First-principles data

## the aqueous cleavage of the B-O bond of [BF3-OSiH3]⁻ (a cluster model of borosilicate glass) by acid hydrolysis with H3O⁺, 3 further explicit waters, etchant at 1 mol/L, direct path with no adduct
ωB97M-V/SMD//B3LYP-D4 results
remark: this method missed its lab check
relative Gibbs energy of the pre-reactive complex (25 °C, separated reactants as zero): 18.7 kJ/mol
ΔGTS (relative to separated reactants, B-O formation, B-O cleavage, H transfer, T = 25 °C): 100.4 kJ/mol
product-complex free energy at 25 °C, referenced to the free reactants: 26.5 kJ/mol